r2SCAN molecular dynamics run on (101) face of α-cristobalite SiO2, hydroxylated with 4.9 single silanols per nm², then loaded with 2.5 HCl per nm², one impact of a neutral 50 eV Ar atom, incident along the normal, aimed at a point 0.1 Å from the highest Si atom, on a line that passes 1.16 Å from H 0.5 Å above the top and 0.81 Å from O 0.1 Å below the top, slab at 0 K (remark: one trajectory, not a mean) finished: closest approach of the projectile to any Cl atom = 2.34 Å, closest approach of the projectile to any H atom = 1.66 Å, closest approach of the projectile to any O atom = 1.54 Å, closest approach of the projectile to any Si atom = 1.67 Å, greatest recoil energy of any of the slab's Si atoms = 4.25 eV, greatest recoil energy of any of the slab's O atoms = 17.99 eV